With LAK on r²SCAN geometries, we obtain for a Zn atom (bonded to 4 O; 3.77 Å from the defect) at interstitial H (charge +1; as a hydroxyl; nearest metals Zn at 2.4 Å, In at 2.7 Å, In at 2.9 Å, Zn at 2.9 Å and In at 2.9 Å) in InGaZnO4 with an amorphous structure (remark: such values missed their lab check; a learned potential made the glass; includes a lasting rearrangement of the glass) an electric quadrupole interaction constant C_Q(⁶⁷Zn) of 26.9 MHz.
With LAK on r²SCAN geometries, we obtain for a Zn atom (bonded to 4 O at 1.94 to 2.15 Å) in amorphous multicomponent oxide with In, Ga and Zn cations in a mole ratio of 1:1:4 (non-defective cell, melt-quench realization 4) (remark: such values missed their lab check; a learned potential made the glass; the sign means little, as η is near 1) an electric quadrupole interaction constant C_Q(⁶⁷Zn) of -23.3 MHz.
Calculations on a Zn atom (bonded to 4 O at 1.97 to 2.03 Å) in amorphous multicomponent oxide with In, Ga and Zn cations in a mole ratio of 1:3:2 (non-defective cell, melt-quench realization 7) with r²SCAN with semicore states (remark: such values missed their lab check; a learned potential made the glass) yield an electric quadrupole interaction constant C_Q(⁶⁷Zn) of 44.6 MHz.
Calculations on a Zn atom (bonded to 4 O; 3.11 Å from the defect) at interstitial H (charge -1; as H on metal; nearest metals Zn at 1.6 Å, Zn at 1.6 Å, In at 2.7 Å, Zn at 3.1 Å and Zn at 3.2 Å) in amorphous multicomponent oxide with In, Ga and Zn cations in a mole ratio of 1:3:6 with LAK on r²SCAN geometries (remark: such values missed their lab check; a learned potential made the glass; usually not the lowest form at this charge; includes a lasting rearrangement of the glass) yield an electric quadrupole interaction constant C_Q(⁶⁷Zn) of 12.4 MHz.
Calculations on a Zn atom (bonded to 4 O; 3.54 Å from the defect) at an O vacancy holding one H (charge -1; as H on metal; the missing O was bonded to 1 In, 1 Ga and 2 Zn; nearest metals Zn at 2.0 Å, Ga at 2.0 Å, In at 2.1 Å, Zn at 2.3 Å and Zn at 3.4 Å) in amorphous In-Ga-Zn oxide (In:Ga:Zn = 1:1:2) with LAK on r²SCAN geometries (remark: such values missed their lab check; a learned potential made the glass; it may ionize in a larger cell; metals trap two of the electrons, and in HSE06 such forms are almost never as stable as charge +1) yield an electric quadrupole interaction constant C_Q(⁶⁷Zn) of 26.2 MHz.
Calculations on a Zn atom (bonded to 4 O at 1.91 to 2.07 Å) in amorphous In-Ga-Zn oxide (In:Ga:Zn = 5:1:6) (defect-free, quenched sample 2) with LAK on r²SCAN geometries (remark: such values missed their lab check; a learned potential made the glass) yield an electric quadrupole interaction constant C_Q(⁶⁷Zn) of 31.4 MHz.
With HSE06 on r²SCAN geometries, we obtain for a Zn atom (bonded to 5 O; 3.42 Å from the defect) at an O vacancy holding two H (charge 0; as two H on metals; the missing O was bonded to 1 In and 3 Zn; nearest metals Zn at 1.9 Å, Zn at 2.1 Å, Zn at 2.2 Å, In at 2.3 Å and Zn at 3.0 Å) in amorphous In-Zn-O with In:Zn = 1:3 (remark: such values missed their lab check; a learned potential made the glass) an electric quadrupole interaction constant C_Q(⁶⁷Zn) of 20.6 MHz.
Calculations on a Zn atom (bonded to 4 O; 3.66 Å from the defect) at an O vacancy (charge +2; the missing O was bonded to 1 Ga and 3 Zn; nearest metals Ga at 2.1 Å, Zn at 2.2 Å, Zn at 2.4 Å, Zn at 3.1 Å and Zn at 3.1 Å) in amorphous Ga-Zn-O with Ga:Zn = 1:2 with LAK on r²SCAN geometries (remark: such values missed their lab check; a learned potential made the glass) yield an electric quadrupole interaction constant C_Q(⁶⁷Zn) of 40.7 MHz.
Calculations on a Zn atom (bonded to 5 O at 1.95 to 2.30 Å) in amorphous In-Zn-O with In:Zn = 1:2 (non-defective cell, melt-quench realization 2) with r²SCAN with semicore states (remark: such values missed their lab check; a learned potential made the glass) yield an electric quadrupole interaction constant C_Q(⁶⁷Zn) of 16.0 MHz.
Calculations on a Zn atom (bonded to 5 O; 3.96 Å from the defect) at interstitial H (charge -1; as H on metal; nearest metals Ga at 1.8 Å, In at 2.0 Å, In at 2.7 Å, In at 3.0 Å and Ga at 3.0 Å) in amorphous multicomponent oxide with In, Ga and Zn cations in a mole ratio of 2:2:1 with DFT-r2SCAN (remark: such values missed their lab check; a learned potential made the glass; usually not the lowest form at this charge; the sign means little, as η is near 1) yield an electric quadrupole interaction constant C_Q(⁶⁷Zn) of -9.7 MHz and an electric-field-gradient (EFG) asymmetry η of 0.91.
With LAK on r²SCAN geometries, we obtain for a Zn atom (bonded to 4 O at 1.97 to 2.02 Å) in amorphous In-Ga-Zn oxide (In:Ga:Zn = 4:1:1) (defect-free, quenched sample 1) (remark: such values missed their lab check; a learned potential made the glass) an electric quadrupole interaction constant C_Q(⁶⁷Zn) of -10.6 MHz.
Calculations on a Zn atom (bonded to 4 O; 3.06 Å from the defect) at an O vacancy holding two H (charge 0; as two H on metals; the missing O was bonded to 2 In, 1 Ga and 1 Zn; nearest metals Zn at 1.9 Å, Ga at 2.1 Å, In at 2.5 Å, In at 3.1 Å and In at 3.6 Å) in amorphous In-Ga-Zn oxide (In:Ga:Zn = 3:2:1) with HSE06 on r²SCAN geometries (remark: such values missed their lab check; a learned potential made the glass) yield an electric quadrupole interaction constant C_Q(⁶⁷Zn) of 34.3 MHz.
Calculations on a Zn atom (bonded to 5 O; 2.21 Å from the defect) at an O vacancy (charge +2; the missing O was bonded to 2 In and 2 Zn; nearest metals Zn at 2.2 Å, In at 2.4 Å, In at 2.5 Å, Zn at 2.7 Å and Ga at 3.4 Å) in amorphous multicomponent oxide with In, Ga and Zn cations in a mole ratio of 3:1:1 with DFT-r2SCAN (remark: such values missed their lab check; a learned potential made the glass) yield an electric quadrupole interaction constant C_Q(⁶⁷Zn) of 24.3 MHz and an electric-field-gradient (EFG) asymmetry η of 0.89.
Calculations on a Zn atom (bonded to 4 O at 1.94 to 2.01 Å) in amorphous multicomponent oxide with In, Ga and Zn cations in a mole ratio of 3:1:2 (non-defective cell, melt-quench realization 2) with r²SCAN with semicore states (remark: such values missed their lab check; a learned potential made the glass) yield an electric quadrupole interaction constant C_Q(⁶⁷Zn) of -14.0 MHz.
Calculations on a Zn atom (bonded to 4 O; 3.68 Å from the defect) at interstitial H (charge +1; as a hydroxyl; nearest metals Ga at 2.3 Å, Zn at 2.6 Å, Ga at 2.7 Å, Zn at 2.9 Å and Zn at 3.1 Å) in amorphous Ga-Zn-O with Ga:Zn = 1:5 with HSE06 on r²SCAN geometries (remark: such values missed their lab check; a learned potential made the glass) yield an electric quadrupole interaction constant C_Q(⁶⁷Zn) of -27.4 MHz.